First-principles data

crystalline MoNb on amorphous HfO2 with 2 O/nm² between them / r2SCAN meta-GGA (remark: a learned potential made the glass) / work function of the separated electrode 4.738 eV / work per unit area to separate the interface without relaxation 2.752 J m⁻²
CaZr₀.₂₅Ti₀.₇₅O₃/KSbO₃ heterojunction grown on SrTiO₃(001) / a dielectric-dependent hybrid + spin-orbit coupling / valence band lineup (CaZr₀.₂₅Ti₀.₇₅O₃ measured from KSbO₃) 0.441 eV / computed Eg(CaZr₀.₂₅Ti₀.₇₅O₃) 4.059 eV / computed Eg(KSbO₃) 1.436 eV
monolayer PbI2 on CoSi2(111) / r2SCAN+rVV10 / energy per unit area to separate the interface into unrelaxed slabs 0.246 J m⁻² / interlayer distance 3.384 angstrom / work function Φ of the contact 5.214 eV / VL shift on addition of the two-dimensional layer -0.355 eV
tetragonal Cu₂ZnGeSe₄ (001)/hexagonal MoSe₂ (0001) interface / r2SCAN+rVV10 with HSE06 band edges / valence band lineup (Cu₂ZnGeSe₄ measured from MoSe₂) 0.53 eV / conduction band lineup (Cu₂ZnGeSe₄ measured from MoSe₂) -0.08 eV
R-3m CdCN2(01-12) on Cmce Bi2TeO6(010) / r2SCAN+rVV10 / work of separation 0.83 J m⁻² / closest atomic contact across the interface 2.25 angstrom / interfacial dipole shift -1.29 eV
ScSi on Cd2SeTe(110) / r2SCAN meta-GGA / interfacial energy per unit area (γ_int) -0.52 J m⁻²
amorphous Y0.6Ho0.4O1.5 on 4H-SiC / dielectric-dependent PBE0 (remark: a learned potential made the glass; 4f levels left out) / computed energy gap of the insulator 5.600 eV
AlSb/InGaSb (In content 25%) heterojunction grown on InP₀.₄₃₇₅Sb₀.₅₆₂₅(001) / HSE06 + spin-orbit coupling / conduction band lineup (In₀.₂₅Ga₀.₇₅Sb measured from AlSb) -0.687 eV / valence band lineup (AlSb measured from In₀.₂₅Ga₀.₇₅Sb) -0.448 eV / computed Eg(AlSb) 1.397 eV / computed Eg(In₀.₂₅Ga₀.₇₅Sb) 0.261 eV